When SnSi4Ge5 (#82) (+1% uniaxial strain along [001]) is calculated with AM05, the reciprocal of the direction-averaged inverse hole effective mass is 0.126 m_e. When the aluminum gallium arsenide Al4Ga3As7 (#160) (+2.25% shear strain between [1-100] and [0001]) is calculated with LDA, the reciprocal of the direction-averaged inverse hole effective mass is 0.130 m_e. When cubic double perovskite AlSr2SbO6 (+0.75% uniaxial strain along [110]) is calculated with LAK (remark: doubtful), the reciprocal of the direction-averaged inverse hole effective mass is 0.994 m_e. We ran LDA on ScGaO3 (R32) (on the lattice of InGaO3) (remark: doubtful) and found that its reciprocal of the direction-averaged inverse hole effective mass is 1.192 m_e. When the indium aluminum gallium sulfide In2AlGaS6 (#1) is calculated with GGA-PBEsol (remark: doubtful), the reciprocal of the direction-averaged inverse hole effective mass is 0.767 m_e. When sulvanite Cu3NbS4 (P-43m) is calculated with GGA-PBEsol, the reciprocal of the direction-averaged inverse hole effective mass is 0.751 m_e. We ran GGA-PBEsol on ZrSiO4 (F-43m) (remark: doubtful) and found that its reciprocal of the direction-averaged inverse hole effective mass is 2.071 m_e. We ran r²SCAN+rVV10 on α-tin monosulfide and found that its reciprocal of the direction-averaged inverse hole effective mass is 0.646 m_e. Experimentally, it has a hole mass of 0.95 m_e (orthorhombic, density-of-states). We ran revPBE on Cs2HBr (#123) and found that its reciprocal of the direction-averaged inverse hole effective mass is 1.562 m_e. We ran LDA on BiF3 (Fm-3m) and found that its reciprocal of the direction-averaged inverse hole effective mass is 1.624 m_e. When GeBi3SbSe7 (#156) is calculated with optB88-vdW (remark: doubtful: the gap is so narrow that the bands may be inverted), the reciprocal of the direction-averaged inverse hole effective mass is 0.155 m_e. We ran PBE+D3(BJ) on CrBr2 (chromium(II) bromide) (#2) (+1% biaxial strain in the (001) plane, other dimensions held) and found that its reciprocal of the direction-averaged inverse hole effective mass is 2.288 m_e, its max. atomic spin moment m_s is 3.392 Bohr magnetons, its strain-induced change in total energy is 0.664 meV per atom and its mean biaxial stress (tension positive) is 0.632 GPa. When CsPbI3 (P4/mbm) (+1% biaxial strain in the (001) plane) is calculated with GGA-PBE, the reciprocal of the direction-averaged inverse hole effective mass is 0.232 m_e, the strain-induced change in total energy is 0.799 meV per atom and the mean biaxial stress (tension positive) is 0.259 GPa. When GeSi2O6 (#5) is calculated with AM05 (remark: doubtful), the reciprocal of the direction-averaged inverse hole effective mass is 3.436 m_e. We ran LDA (VWN) on NbFeSb (F-43m) and found that its reciprocal of the direction-averaged inverse hole effective mass is 0.941 m_e. When the lead zirconium tin oxide Pb3ZrSn2O9 (#38) is calculated with GGA-PBE, the reciprocal of the direction-averaged inverse hole effective mass is 1.130 m_e. When famatinite AlGa3As4 (+3% uniaxial strain along [100]) is calculated with GGA-PBEsol, the reciprocal of the direction-averaged inverse hole effective mass is 0.095 m_e, the strain-induced change in total energy is 4.919 meV per atom and the uniaxial stress (+ tensile, − compressive) is 2.377 GPa. When W4S7Se (#156) (+1% biaxial strain in the (0001) plane, other dimensions held) is calculated with PBE+D3(BJ), the reciprocal of the direction-averaged inverse hole effective mass is 0.769 m_e, the strain-induced change in total energy is 3.089 meV per atom and the mean biaxial stress (tension positive) is 2.879 GPa. We ran GFN1-xTB (tight binding) on SnSi7C8 (#160) (+1% biaxial strain in the (0001) plane, other dimensions held) and found that its reciprocal of the direction-averaged inverse hole effective mass is 3.080 m_e. When La2LuAl3O9 (Cmmm) (at 3 GPa) is calculated with GGA-PBE, the reciprocal of the direction-averaged inverse hole effective mass is 0.866 m_e. When Rb2LuAgI6 (Fm-3m) is calculated with r²SCAN, the reciprocal of the direction-averaged inverse hole effective mass is 0.497 m_e. We ran GGA-PBE on the indium aluminum arsenide In2Al3As5 (#5) (-1% biaxial strain in the (001) plane) and found that its reciprocal of the direction-averaged inverse hole effective mass is 0.149 m_e, its strain-induced change in total energy is 1.763 meV per atom and its mean biaxial stress (tension positive) is -1.108 GPa. When MoWS2Se2 (#8) (+3.6% uniaxial strain along [001], other dimensions held) is calculated with rVV10, the reciprocal of the direction-averaged inverse hole effective mass is 0.703 m_e. When Cd4S3Te (#8) is calculated with GGA-PBEsol, the reciprocal of the direction-averaged inverse hole effective mass is 0.220 m_e.